trigonal Al6Se5S (space group P3m1, trigonal), -1.5% biaxial strain in the (0001) plane / LDA / directionally averaged hole effective mass (harmonic mean) 0.616 mₑ
rhombohedral SnCdNa2Cl6 (space group R3, rhombohedral) / HSE06 / calculated direct band gap 4.023 eV
orthorhombic ordered GeSe0.5Te0.5 (space group Pmn2_1, orthorhombic), +2.4% biaxial strain in the (010) plane, other dimensions held / GLLB-SC (remark: doubtful) / average electron effective mass 0.27 mₑ
tetragonal NiLaGeN (space group P4/nmm, tetragonal) / PET-OMat-S (machine-learned potential) / lowest zone-center optical phonon frequency (negative if imaginary) 93.46 1/cm